DFT results

formula	space group	case	method	remark	result
L12 Fe3Ga	Pm-3m	(311) surface, 4.3 Å film	DFT-PBEsol	-	surface energy 2.36 J m⁻²
(100) tetragonal TlHF2 surface	I4/mcm	11.7 Å thick	DFT (r2SCAN)	-	calculated lowest direct band-gap energy E_dir 4.215 eV
M-type lutetium tantalate	-	aluminum substituting for tantalum, 1-in-4 replacement	OFR2	-	net magnetic moment of the simulation cell (spin only) 2 μ_B; highest spin moment of any atom 0.550 μ_B
(010) orthorhombic Au2Al surface	Cmc2_1	8.9 Å thick	DFT (r2SCAN)	-	DOS within ~0.2 eV of EF 0.377 states/eV per atom
HfZr3Sn2N2	P3m1	Na substituting for Zr (site 1 of 3), 1 in 12	r2SCAN+SOC	doubtful	substitution energy E_sub 1.55 eV
orthorhombic UCo2Si2	Fmmm	-	hybrid DFT (HSE06)	-	DOS within ~0.4 eV of EF 0.354 states/eV per atom; highest spin moment of any atom 1.952 μ_B
tetragonal Sc4RuZn	P4/mmm	-	DFT-PBEsol	-	average volume per atom 19.6 Å^3/atom
(10-10) hexagonal Sc3Ir2In3 surface	P-62m	12.8 Å thick	r2SCAN+D3(BJ)-ATM+SOC	doubtful: it includes the strain energy of another functional's geometry	surface energy 1.84 J m⁻²